Simulation summary

formula  symmetry  system  functional  remark  result
wurtzite AlN  P63mc  Ge on Al's site next to Si on Al's site, charge -1, spin 1/2, about Cs symmetry, nucleus: N with 3 Al at 1.83 to 1.87 Å and 1 Ge at 2.03 Å, 2.03 Å from the atom with the most spin, mean of 2 alike  r²SCAN on HSE06 geometries  this charge is never the stable one; in a test radical the isotropic part was over 25% off the all-electron value  isotropic hyperfine parameter A_iso of ¹⁴N 8.96 MHz; ¹⁴N anisotropic hyperfine constant b (A∥ = a + 2b) 2.19 MHz
GaN (gallium nitride)  -  Be–P defect pair (Be_Ga–P_N), charge 0, spin 1/2, about Cs symmetry, nucleus: N with 1 Be at 1.74 Å and 3 Ga at 1.94 to 1.97 Å, 3.02 Å from the atom with the most spin  PBEsol on HSE06 geometries  -  isotropic hyperfine parameter A_iso of ¹⁴N 7.03 MHz; ¹⁴N anisotropic hyperfine constant b (A∥ = a + 2b) 3.75 MHz; N↑ − N↓ in the atom's Voronoi cell 0.074 electrons
h-BN  P63/mmc  B on N's site next to N on B's site, at the measured lattice, charge +1, spin 1/2, about Cs symmetry, nucleus: N with 1 N at 1.34 Å and 2 B at 1.45 to 1.54 Å, with the most spin  DFT-HSE06  -  isotropic hyperfine parameter A_iso of ¹⁴N 14.7 MHz; ¹⁴N anisotropic hyperfine constant b (A∥ = a + 2b) 20.1 MHz; N↑ − N↓ in the atom's Voronoi cell 0.357 electrons; s-orbital spin population in the atom's PAW sphere 0.010 electrons; atomic p spin population ρ_p (PAW sphere) 0.246 electrons
Si2N2O  Cmc21  Al on Si's site next to O on N's site, charge -1, spin 1/2, about C1 symmetry, nucleus: N with 3 Si at 1.73 to 1.74 Å, 2.73 Å from the atom with the most spin  r²SCAN on HSE06 geometries  this charge is never the stable one; in a test radical the isotropic part was over 25% off the all-electron value  isotropic hyperfine parameter A_iso of ¹⁴N 9.14 MHz; ¹⁴N anisotropic hyperfine constant b (A∥ = a + 2b) 2.34 MHz
beta-silicon nitride  -  Ge–P defect pair (Ge_Si–P_Si), charge 0, spin 1/2, about C1 symmetry, nucleus: N with 2 Si at 1.66 to 1.69 Å and 1 Ge at 1.88 Å, 1.88 Å from the atom with the most spin  r²SCAN on HSE06 geometries  this charge is never the stable one; in a test radical the isotropic part was over 25% off the all-electron value  isotropic hyperfine parameter A_iso of ¹⁴N 80.9 MHz; ¹⁴N anisotropic hyperfine constant b (A∥ = a + 2b) 6.71 MHz